compound & space group & system & method & result \\
\hline
Rh2O3(II)-type indium oxide & - & +6.75% shear strain between [010] and [100] & PBE & energy relative to the unstrained cell 13.18 meV/atom; shear stress 4.853 GPa \\
SnWO$_5$ & I4mm & at 10 GPa & PBE & lattice constant a 5.306 Å; lattice constant c 8.644 Å; density 5.220 g/cm³; mean distance to the nearest neighbour 1.840 Å; mean distance from the Sn site to its 5 nearest neighbours 1.956 Å \\